With OFR2, we obtain for neutral antisite vanadium on the Ag sublattice in tetragonal Ag2KO4V [I-42m, No. 121] (32-atom supercell) (remark: doubtful: the moment doesn't fit the electron count, so bands are partly filled on this k-mesh) a computed widest band gap in the vicinity of the Fermi level of 0.633 eV and a computed electronic gap between occupied and empty levels of 0.000 eV.